Simulation summary

Calculations on triclinic Y4Ru6SiGe9 (P1, #1) (middle pair) with HSE12s (remark: doubtful: it includes the strain energy of another functional's geometry) yield a pair association energy (negative favors association) of -0.056 eV.
With DFT-PBEsol, we obtain for a (100)-cut slab of CaMg2Cu4 (film thickness ~8 Å, plane indexed on the ordered lattice, Ni replacing the outermost Cu atoms) a mean nearest-neighbour distance of 2.512 angstrom, a vertical height h between the lowest and highest atoms of 6.785 angstrom and a nearest-neighbour separation between a substitutional atom and the host film of 2.357 angstrom.
With hybrid DFT (HSE06), we obtain for tetragonal Fr2KNiF6 (I4/mmm, #139) a computed HOMO-LUMO gap of 2.934 eV and a largest on-site spin moment of 0.868 Bohr magnetons.
Calculations on trigonal Ni5AuCu2In4 (P3m1, #156) with DFT (r2SCAN) yield a density of states within about 0.4 eV of the Fermi energy of 0.498 states/eV per atom.
With TM, we obtain for tetragonal BaIr2BP (I4mm, #107) a density of states within about 0.4 eV of the Fermi energy of 0.281 states/eV per atom.
Calculations on monoclinic FeRhS4(001) surface (P2_1/c, #14) (film thickness 11.0 Å) with DFT-PBEsol yield a work function of 4.92 eV.
Calculations on tetragonal MgZn2SSe2 (I-4m2, #119) with r2SCAN+SOC yield an electron effective mass of 0.18 mₑ.
Calculations on a neutral indium self-interstitial (In_{i}) in trigonal Ir2InO6 (P-31m, #162) (27-atom supercell) with DFT (r2SCAN) yield a maximum change in position of a host atom of 2.073 angstrom.
With optB88-vdW, we obtain for a neutral Sb vacancy in BaCaSb (P4/nmm) (24-atom cell) a density of states within about 0.4 eV of the Fermi energy of 1.151 states/eV per atom.
Calculations on Nb7AlB6 (C2) (middle pair) with HSE12 yield a density of states within about 0.4 eV of the Fermi energy of 0.195 states/eV per atom.
Calculations on tetragonal PuRu2Si2(100) surface (I4/mmm, #139) (film thickness 6.1 Å) with DFT-PBEsol yield a mean nearest-neighbour distance of 2.490 angstrom, a distance between the top and bottom atomic planes of the slab of 4.098 angstrom and a minimum distance between any two atoms of 2.305 angstrom.
With EV93, we obtain for tetragonal LiYS2(001) surface (I4_1/amd, #141) (film thickness 11.0 Å) a VBM depth below vacuum of 4.62 eV.